Simulation summary

compound & space group & system & theory & remark & g(EF), electronic density of states per atom at the Fermi level [states/(eV atom)] \\
\hline
PtAl & P213 & free-standing 1.2 nm diameter [110] nanowire, 54 atoms per repeat, as Al27Pt27 & PBEsol + non-self-consistent spin-orbit coupling on rescaled r2SCAN geometries & - & 0.385 \\
titanium nitride (TiN) & Fm-3m & randomly placed O atoms on N sites, 5.8 per 100 lattice sites, or 12% of the N sites & LDA on PBEsol geometries & - & 0.40 \\
aluminum (Al) & Fm-3m & randomly placed interstitial O atoms, 5.8 per 100 lattice sites & LDA on PBEsol geometries & - & 0.38 \\
niobium (Nb) & Im-3m & free-standing 1.24 nm diameter [111] nanowire, 19 atoms per repeat & PBEsol + non-self-consistent spin-orbit coupling on rescaled r2SCAN geometries & functionals differ widely on its moments & 1.25 \\